DFT results

(11-20) HfWN<sub>2</sub> surface (#187), 5.5 Å thick film / DFT-PBEsol / DOS near E<sub>F</sub> (about ±0.2 eV): 0.193 states/eV per atom
(010) TaNb surface (#67), 7.0 Å thick film / DFT-PBE / DOS near E<sub>F</sub> (about ±0.2 eV): 1.441 states/eV per atom
NbMn (#65) / DFT (LDA) / DOS near E<sub>F</sub> (about ±0.2 eV): 1.139 states/eV per atom / mean Fermi speed: 3.745 10⁵ m/s / spin polarisation of the electronic states near the Fermi level: 29.21 % / maximum local spin moment: 0.529 Bohr magnetons
(11-20) O3-LiMoO<sub>2</sub> surface, 4.1 Å thick film / DFT-PBEsol / DOS near E<sub>F</sub> (about ±0.2 eV): 0.500 states/eV per atom
(11-20) HfWCN surface (#156), 8.9 Å thick film / DFT (LDA) / DOS near E<sub>F</sub> (about ±0.2 eV): 0.555 states/eV per atom
Ca<sub>2</sub>N (dicalcium nitride) (#166) / r²SCAN+D3(BJ) / DOS near E<sub>F</sub> (about ±0.2 eV): 0.268 states/eV per atom / mean Fermi speed: 5.158 10⁵ m/s
LiFeO2 (I41/amd), (001) surface, 6.1 Å film / DFT-PBEsol / DOS near E<sub>F</sub> (about ±0.2 eV): 0.405 states/eV per atom / spin polarisation of the electronic states near the Fermi level: -38.61 % / maximum local spin moment: 3.476 Bohr magnetons
AuInTe2 (R3m) / DFT-PBE / DOS near E<sub>F</sub> (about ±0.2 eV): 0.228 states/eV per atom / mean Fermi speed: 4.326 10⁵ m/s
(11-20) IrAl<sub>3</sub> surface (#194), 8.6 Å thick film / DFT-PBEsol / DOS near E<sub>F</sub> (about ±0.2 eV): 0.293 states/eV per atom
TaSi<sub>2</sub> (tantalum disilicide), (001) surface slab, approximately 8 Å thick, with Al on the outermost Si sites / PBE+SOC / DOS near E<sub>F</sub> (about ±0.2 eV): 0.279 states/eV per atom
TiPtSTe<sub>3</sub> (#6) / LDA (VWN) (remark: doubtful) / DOS near E<sub>F</sub> (about ±0.2 eV): 0.216 states/eV per atom
ZrTiN2 (P4/mmm), (110) surface, 4.4 Å film / BLYP / DOS near E<sub>F</sub> (about ±0.2 eV): 0.525 states/eV per atom